crystal & symmetry & case & functional & remark & result \\
\hline
L12 TiAl$_3$ & - & $\mathrm{Pt_{Al}}$, 1 in 24 & DFT-PBEsol & - & substitution energy -2.39 eV \\
ScGaO3 & C2/c & (001) surface, 7.9 Å film & TM & - & ionization potential (IP) 6.26 eV \\
Ta5Mo2 & I4/mmm & (100) surface, 8.1 Å film & DFT-PBEsol & - & workfunction 3.94 eV \\
Cd$_2$Pb$_4$Sn$_6$Te$_{10}$SeS & P1, No. 1 & - & DFT-HSE06 & doubtful: it includes the strain energy of another functional's geometry & mixing enthalpy with respect to Cm CdPb$_2$Sn$_3$Te$_5$Se and Cm CdPb$_2$Sn$_3$Te$_5$S 0.077 meV atom⁻¹ \\
Sn$_5$Ge$_9$ & Cm, No. 8 & - & DFT-HSE06 & - & density of electronic states g(E) within roughly 0.4 eV on either side of the Fermi level 0.039 states/eV per atom \\
Zr2Sn2S7Se & Pm & neutral Zr interstitial, 24-atom cell, from the pure elements & PET-OMAD-S+D3(BJ) (machine-learned potential) & - & E$_f$ -3.47 eV \\
V$_8$Mo & I4/mmm, No. 139 & - & MVS & - & calculated band gap 0.00 eV \\
LaRhGa(10$\bar{1}$0) surface & P$\bar{6}$2m, No. 189 & 18.4 Å film & r²SCAN+SOC & - & density of electronic states g(E) within roughly 0.2 eV on either side of the Fermi level 0.739 states/eV per atom \\
Sc$_2$Pt$_2$In(101) surface & P4/mbm, No. 127 & 12.1 Å film & DFT-HSE06 & - & workfunction 3.48 eV \\
Au$_2$Sb & P6$_3$/mmc, No. 194 & $\mathrm{Ga_{Sb}}$, 1 in 8 & DFT-HSE06 & - & density of electronic states g(E) within roughly 0.4 eV on either side of the Fermi level 0.317 states/eV per atom \\
MnFe9CoPt & P4mm & neutral Fe vacancy (site 1 of 6), 24-atom cell, from the pure elements & DFT-r2SCAN & - & E$_f$ 2.23 eV \\
Mg$_2$YPd$_5$ & I4/mmm, No. 139 & $\mathrm{Cd_{Mg}}$, 1 in 8 & DFT-r2SCAN & - & substitution energy 0.56 eV \\